Compound; Case; Functional; Remark; Result
amorphous InGaZnO4 surface carrying 6.9 × 10¹⁴ OH/cm²; band of the twist of SiH2 bonded to N and O (one mode per cell) at the reacting site before the step O-SiH2(NEt2)* + H2O → O-SiH2(OH)* + HNEt2 (earlier: SiH2(NEt2)2 binds at O-H and loses NEt2 as HNEt2), 1.2 nm² cell; rev-vdW-DF2; "such values missed their lab check in r2SCAN+rVV10; one small patch, and a learned potential made the glass"; ω_harm 809 cm⁻¹
α-cristobalite SiO2(101) with a single-silanol density of 4.9 nm⁻²; "band of the skeletal bend at Ru bonded to six C and O (mixed with the skeletal bend at C bonded to O and Ru; skeletal bend at CH bonded to two C and Ru; one mode per cell) at the reacting site after the step Ru(chd)(CO)3 → Ru(chd)(CO)2* + CO (chd = 1,3-cyclohexadiene), 1.6 nm² cell"; rev-vdW-DF2; "such values missed their lab check in r2SCAN+rVV10; the product may have lower forms"; ω_harm 582 cm⁻¹
Si(100)-(2×1), with one H on each dimer atom; "band of the Si-H stretch of SiH bonded to three Si (the higher in wavenumber of 2 such; one mode per cell) at the reacting site after the step Si-H* + Hf(NEt2)4 → Si-Hf(NEt2)3* + HNEt2, 1.2 nm² cell"; rev-vdW-DF2; the product may have lower forms; ω_harm 2111 cm⁻¹
β-Si3N4(0001) with 6.0 NH2 and 6.0 NH per nm²; band of the N-H stretch of weakly hydrogen-bonded NH bonded to Hf and Si (one mode per cell) at the reacting site after the step N-Hf(NH2)(NMe2)2* + NH3 → N-Hf(NH2)2(NMe2)* + HNMe2 (earlier: Hf(NMe2)4 binds at N-H and loses NMe2 as HNMe2, then NH3 replaces the grafted group's NMe2 with NH2, releasing HNMe2), 1.5 nm² cell; r2SCAN+rVV10; "such values missed their lab check in r2SCAN+rVV10; the product may have lower forms"; "ω_harm 3541 cm⁻¹; harmonic wavenumber ν̃ of the deuterated analogue (D instead of H) 2589 cm⁻¹"
amorphous HfO2 surface carrying 6.7 × 10¹⁴ OH/cm²; "band of the bend of OH bonded to two Hf (the 3rd highest in wavenumber of 5 such; one mode per cell) at the reacting site before the step O-HfCl3* + H2O → O-HfCl2(OH)* + HCl (earlier: HfCl4 binds at O-H and loses Cl as HCl), 1.2 nm² cell"; DFT (PBEsol); "such values missed their lab check in r2SCAN+rVV10; one small patch, and a learned potential made the glass"; ω_harm 868 cm⁻¹
bare ruthenium (0001) substrate; "band of the skeletal bend at CH bonded to two C and N (mixed with the rock of CH3 bonded to C; Ru-N stretch of N bonded to two C and Ru; the highest in wavenumber of 3 such; one mode per cell) at the reacting site after the step SiH3(NiPr2) → SiH3* + NiPr2*, 1.0 nm² cell"; DFT (PBEsol); "such values missed their lab check in r2SCAN+rVV10; the product may have lower forms"; ω_harm 415 cm⁻¹